At the PET-OMat-S (machine-learned potential) level, Ga4InPSb4 [R3m] (under biaxial strain of +3% in the (10-10) plane, other dimensions fixed) shows a ΔE vs. the undeformed cell of 16.64 meV/atom and a half-trace of the in-plane stress tensor (compression negative) of 2.810 GPa. According to SevenNet-0 (machine-learned potential), AlCo [R-3m] (remark: without LO-TO splitting) has a highest optical phonon frequency at Γ of 363 cm-1.